{"formula": "Cl_Sc at the Σ5 (310)[001] STGB in L1₂ Al3Sc", "case": "substitutional at a Sc site 0.9 Å from the GB plane, one solute per 1.06 nm²", "xc": "r2SCAN", "remark": "not checked against measurements; the solute relaxes over 1 Å off that site", "bulk-to-segregation-site energy difference for the solute, substitutional in bulk Al3Sc as reference (negative = exothermic segregation) [eV]": -1.49}
{"formula": "V_O in amorphous In-Ga-Zn-O (In:Ga:Zn = 2:1:2 at. ratio)", "case": "sample average", "xc": "HSE06 (relaxed in HSE06) + transition-state theory with r²SCAN prefactors", "remark": "a learned potential made the glass; not checked against measurements", "log10 of the defect diffusivity in cm²/s, charge +2, 100 °C": -20.5, "log10 of the defect diffusivity in cm²/s, charge +2, 200 °C": -16.5, "log10 of the defect diffusivity in cm²/s, charge +2, 300 °C": -14.0, "log10 of the defect diffusivity in cm²/s, charge +2, 400 °C": -12.2}
{"formula": "gas-phase dissociative ionization e⁻ + AlH2(OMe) → AlH2 + OCH3⁺ (rearranged) + 2 e⁻", "xc": "PBE0-D3(BJ)//ωB97X-D3(BJ)", "remark": "not checked against measurements", "thermochemical reaction threshold ΔE(0 K) [eV]": 12.01}
{"formula": "Eu-doped polar orthorhombic HfO2 (Pca2₁) with Eu on 6.25% of cation sites and charge-compensating vacancies on 1.56% of O sites", "case": "relaxed lattice parameters and positions (zero stress), one Hf30Eu2O63 SQS, no configurational averaging", "xc": "r²SCAN+rVV10", "mean Born dynamical charge of Eu [e]": 4.06, "mean Born dynamical charge of Hf [e]": 5.17, "mean Born dynamical charge of O [e]": -2.59}
{"formula": "HfO2 in the tetragonal P42/nmc phase with 9.38% lanthanum and 9.38% phosphorus substitution on the cation sublattice", "case": "relaxed lattice parameters and positions (zero stress), one Hf26La3P3O64 SQS, no configurational averaging", "xc": "r²SCAN+rVV10", "remark": "the tetragonal cell is distorted, and is tetragonal only on average", "effective coordination number of La": 7.4, "mean bond length at La sites [angstrom]": 2.418, "effective coordination number of Hf": 6.1, "mean bond length at Hf sites [angstrom]": 2.113, "effective coordination number of P": 4.0, "mean bond length at P sites [angstrom]": 1.561}
{"formula": "gallium arsenide", "sg": "F-43m, cubic", "case": "coherent (111) twin boundary, rotational twin, out-of-plane strain of −3%, with the work done against the resulting stress, held constant, included", "xc": "PBEsol on r²SCAN geometries", "−eΔφ across the fault, going toward the cation face (φ = electrostatic potential) [eV]": 0.001}
{"formula": "Al2O3 on (0001) Al0.25Ga0.75N", "case": "Ga atom (bonded to 2 N at 1.84 to 1.85 Å and 1 O at 1.92 Å; 1.9 Å from the defect's centre; 1.5 Å into the Al0.25Ga0.75N from the interface at the Ga face (0001) of Al0.25Ga0.75N) at an N vacancy (charge +3; 1.5 Å into the Al0.25Ga0.75N from the interface at the Ga face (0001) of Al0.25Ga0.75N) in a stack", "xc": "PBEsol ΔSCF on HSE06 geometries", "remark": "atoms' shifts narrowly missed their lab check; one small model of the interface; the glass has partly ordered; includes a wider rearrangement of the stack; atoms move off their sites", "Ga 2p ΔBE, final-state part (with defect minus without, same atom) [eV]": -0.18}
{"formula": "Si4O5N2 on Si(001)", "case": "Si dangling bond (backed by three Si, a centre of the Pb family) with added F near the interface, 0.9 angstroms inside the silicon from interface 1", "xc": "r2SCAN", "remark": "one site in one model; the site was built around H, so may be tight; a lower structure may be missing; not checked against measurements", "F binding energy for a Fermi level at the top of the Si valence band, measured from interstitial F lying 5.3 Å into the Si (positive means bound) [eV]": 1.92, "Eb (relative to F_i at 5.3 Å depth in Si, EF = EV + Eg/2 of Si, positive if bound) [eV]": 2.30, "E_bind w.r.t. interstitial F lying 5.3 Å into the Si (εF = E_CBM of Si, positive if exothermic) [eV]": 2.48}
{"formula": "substitutional P on the Se site of freestanding single-layer Janus WSSe (2H phase)", "xc": "HSE06", "favored charge state with the Fermi energy at the gap centre [e]": -1, "upper end of the range of stable charges [e]": 0.00, "most negative stable charge state [e]": -1}
{"formula": "the gas-phase dissociation Sn(NCO)4⁺ → Sn(NCO)3 + NCO⁺", "xc": "ωB97M-V//ωB97X-D3(BJ)", "remark": "not checked against measurements", "E_diss at 0 K [eV]": 4.38}
{"formula": "the gas-phase dissociation APTES⁺ → CH3CH2OSi(CH2CH2)(OCH2CH3)2⁺ + CH2NH2", "case": "parent molecule: (3-aminopropyl)triethoxysilane", "xc": "ωB97M-V//ωB97X-D3(BJ)", "remark": "not checked against measurements", "E_diss at 0 K [eV]": 1.77}
{"formula": "OH* → H* + O* on CH3C-precovered Rh(111) (6.0 CH3C/nm²)", "case": "surface cell area 1.01 nm²", "xc": "harmonic transition-state theory on RPBE//rev-vdW-DF2", "log10 k_fwd (s⁻¹) at 200 °C": 3.9, "log10 k_fwd (s⁻¹) at 300 °C": 5.5, "log10 k_fwd (s⁻¹) at 400 °C": 6.6, "log10 of the reverse reaction rate per site in s⁻¹ at unit coverages and 300 °C": 4.1}
{"formula": "amorphous indium zinc oxide with an atomic In:Zn ratio of 1:1", "case": "In atom (bonded to 4 O; to 5 O without the defect; 2.31 Å from the defect) at an O vacancy (charge +2; the missing O was bonded to 4 In; nearest metals In at 2.1 Å, In at 2.3 Å, In at 2.3 Å, In at 2.6 Å and Zn at 3.0 Å)", "xc": "r2SCAN", "remark": "such values missed their lab check, which had only other elements; a learned potential made the glass; the sign means little, as η is near 1", "C_Q (e²qQ/h) of ¹¹⁵In [MHz]": 96, "asymmetry parameter η of the electric field gradient tensor": 0.91}
{"formula": "CH3CHOH/Mo(110)", "xc": "rev-vdW-DF2", "shortest C–Mo bond length between adsorbate and surface [angstrom]": 2.27, "shortest H–Mo bond length between adsorbate and surface [angstrom]": 2.08, "shortest O–Mo bond length between adsorbate and surface [angstrom]": 2.24, "maximum C-H bond length within the adsorbate [angstrom]": 1.15, "d(C–C) in the adsorbate [angstrom]": 1.53, "adsorbate C–O bond length [angstrom]": 1.51}
{"formula": "the gas-phase dissociative electron attachment e⁻ + HfCl3(OAc) → HfCl2(OAc) + Cl⁻", "xc": "PBE0-D3(BJ)//ωB97X-D3(BJ)", "remark": "not checked against measurements", "thermochemical reaction threshold ΔE(0 K) [eV]": 1.63}
{"formula": "wet-etch step in which aqueous H2O2 breaks the Y-O bond of the Y2O3 cluster model Y(OH)F(H2O)-OY(OH)2(H2O) while keeping its own O-O bond", "case": "with 3 extra explicit water molecules and 1 M etchant, route where the new group first attaches to the metal", "xc": "r²SCAN-D4/SMD//B3LYP-D4", "remark": "this method missed its lab check; the metal has fewer neighbors than in many solids, so may react far more easily than its film; the metal may hold too few waters; ωB97M-V's barriers on metals are below measured ones; forms with a further bridge, which can be much lower, were left out", "Gibbs energy of activation at 25 °C taken as the largest increase from the reactants or any preceding minimum [kJ/mol]": 32.5, "lg(k/s⁻¹) per bond from Eyring theory at 25 °C and c(etchant) = 1 mol/L": 7.1}
{"formula": "hydroxylated (0001) surface of wurtzite ZnO with 5.6 bridging OH groups per nm²", "case": "F atom (in F5W; bonded to W, and to Zn of the surface) of the adsorbed product of the step O-H* + WF6 → O-WF5* + HF, coverage = 0.92/nm2", "xc": "r²SCAN+rVV10", "remark": "the slab has an unscreened polarization field; the product may have lower forms", "d(F–W) [angstrom]": 2.08, "adsorbate–surface F–Zn bond length [angstrom]": 1.99, "height along the surface normal, measured from the adsorbate-free slab's topmost heavy atom [angstrom]": 0.3}
{"formula": "rocksalt-structured AlN with substitutional Lu at a cation fraction of 8.33%", "case": "relaxed lattice parameters and positions (zero stress), one Al44Lu4N48 SQS, no configurational averaging", "xc": "HSE06 on r²SCAN+rVV10 geometries", "remark": "not checked against measurements", "VBO vs. wurtzite phase, anion-site alignment [eV]": 0.92, "conduction band edge position relative to the wurtzite conduction band edge, aligned at the anions [eV]": 0.08}
{"formula": "Si-terminated fluorite NiSi2(111) / 7 atomic planes of N-terminated rock-salt TaN(111) / Si-terminated fluorite NiSi2(111) junction", "case": "layers given from bottom to top, coincidence supercell of 3:4:3 surface cells, strain ≤ 3%, close-packed directions rotated by 30° then 30° from one crystal to the next, both leads in the same orientation", "xc": "r²SCAN + Landauer transport", "remark": "this method missed its lab check on sharp joins of pure metals; an idealized interface", "RA product [fΩ m²]": 7.37, "mean reflection coefficient for electrons [%]": 83.4, "Landauer conductance per unit cross-sectional area [×10¹⁵ S/m²]": 0.1131}
{"formula": "a-In–Ga–Zn–O with cation ratio In:Ga:Zn = 3:2:1", "case": "O atom (bonded to 1 In and 2 Ga; 3.59 Å from the defect) at an O vacancy (charge 0; the missing O was bonded to 2 In and 1 Ga; nearest metals In at 1.8 Å, In at 2.3 Å, Ga at 2.6 Å, Ga at 3.0 Å and Ga at 3.3 Å)", "xc": "r2SCAN", "remark": "not checked against measurements; a learned potential made the glass; it may ionize in a larger cell; with the core hole its sign may differ", "initial-state O 1s core-level shift (CLS) from the mean O binding energy in the defect-free film [eV]": 0.90, "initial-state O 1s core-level binding energy shift relative to the same atom in the defect-free structure [eV]": -0.03}
{"formula": "Cu (111), bare", "case": "reaction RuO4 → RuO3* + O* at a full inhibitor layer of ethanol (bound by EtOH → C2H5O* + ½ H2; 4.7 per nm²), 1.48 nm² supercell", "xc": "r²SCAN+rVV10", "remark": "not checked against measurements; from a constrained structure, not a true saddle; the inhibitors move aside, over an unknown barrier", "apparent activation energy relative to the separated reactants [eV]": -3.15, "activation barrier from the adsorbed state [eV]": 0.20, "TS energy on the inhibited surface relative to that on the uninhibited surface, each at its best site [eV]": -0.34}
{"formula": "bare (0001) face of beta-Si3N4", "case": "C atom (in C2H6N; bonded to 3 H and N; one of 2 alike) of the adsorbed product of the step SiMe3(NMe2) → SiMe3* + NMe2*, coverage = 0.67/nm2", "xc": "HSE06 ΔSCF on r²SCAN+rVV10 geometries", "remark": "not checked against measurements; the surface is metastable, as it has a lower form; the product may have lower forms", "ΔEB(C 1s) relative to C bound to one N and 3 H in gaseous (CH3)3SiN(CH3)2 [eV]": -0.39}
{"formula": "Zr vacancy on the Si-terminated (010) surface of CrB-type ZrSi", "case": "most stable termination, unreconstructed", "xc": "r2SCAN", "remark": "not checked against measurements; uses lower magnetic states in which it wasn't relaxed", "Vineyard frequency prefactor, hop along [001] [THz]": 3.2, "magnitude of the imaginary phonon frequency at the diffusion saddle point, along [001] [THz]": 2.5}
{"formula": "a-In–Ga–Zn–O with cation ratio In:Ga:Zn = 3:1:2", "case": "O atom (bonded to 1 In and 2 Ga; 1.68 Å from the defect) at interstitial H (charge +1; as a hydroxyl; nearest metals In at 2.6 Å, In at 2.6 Å, In at 2.7 Å, Ga at 2.8 Å and Ga at 2.9 Å)", "xc": "LAK on r²SCAN geometries", "remark": "such values missed their lab check; a learned potential made the glass; the sign means little, as η is near 1", "C_Q (e²qQ/h) of ¹⁷O [MHz]": 3.54}
{"formula": "hafnium", "sg": "P63/mmc, hexagonal", "case": "Sc replacing Hf at the I2 fault, (0001) plane,", "xc": "r2SCAN", "remark": "this method missed its lab check", "change in fault energy per 1% of sites, estimated for a dilute random solid solution [mJ/m²]": 5.6}
{"formula": "SnTa3S6", "sg": "P63/mcm", "case": "r2SCAN structure", "xc": "HSE06", "specific Sharvin conductance, (0001) plane [×10¹⁵ S/m²]": 0.0515, "specific Sharvin conductance, (10-10) plane [×10¹⁵ S/m²]": 0.247, "specific Sharvin conductance, (11-20) plane [×10¹⁵ S/m²]": 0.249, "specific Sharvin conductance, (10-11) plane [×10¹⁵ S/m²]": 0.234}
{"formula": "CH2CHCHCHCHCH ring adsorbed on Ir(211)", "xc": "r²SCAN+rVV10//rev-vdW-DF2", "remark": "the same calculation in rev-vdW-DF2 missed its lab check", "energy of formation from CH4(g) and H2(g) [eV]": 3.81}
{"formula": "an O vacancy with 2 N in place of 2 O beside it near the interface of amorphous HfO2 on amorphous InGa3Zn2O8", "case": "0.7 Å into the amorphous InGa3Zn2O8 from interface 1", "xc": "HISS", "remark": "one site in one model; a metastable level in HSE06; the defect moves or rebonds away from this site; includes a wider rearrangement of the stack; the same calculation in HSE06 missed its lab check", "(+1/0) charge transition level above the a-InGa3Zn2O8 VBM [eV]": 2.66}
{"formula": "gaseous AlH2(OH)", "case": "name: dihydrido(hydroxo)aluminium", "xc": "B2GP-PLYP-D3(BJ)//ωB97X-D3(BJ)", "remark": "not checked against measurements; the ion is at best metastable", "electron affinity E(optimized neutral) − E(optimized anion) [eV]": -0.02, "first VDE of the corresponding monoanion [eV]": 0.74}
{"formula": "reaction Mo((CH3)3CN)2(NH)* → Mo((CH3)3CN)(NH)* + (CH3)3CN* on Mo/N-terminated β-Mo2N(001)", "xc": "r²SCAN+rVV10//rev-vdW-DF2", "remark": "this method puts whole depositions too far uphill; the program warned about an electronic state", "reaction energy with each species adsorbed separately [eV]": 0.09}
{"formula": "hydroxylated monoclinic HfO2(-111), with 2.3 terminal OH and 2.3 bridging OH per nm²", "case": "intact adsorbed H2S, coverage 0.76 per nm²", "xc": "r²SCAN on r²SCAN+rVV10 geometries", "ΔE_vac relative to the adsorbate-free surface [eV]": -0.06}
{"formula": "HfCl4 adsorbed on InP(100)-(2×2), ending in P dimers with one H each", "case": "coverage 0.72 per nm², intact", "xc": "r²SCAN+rVV10", "shortest bond from adsorbate Hf to surface P [angstrom]": 2.65, "largest change in d(Hf–Cl) from the free to the adsorbed molecule [angstrom]": 0.151}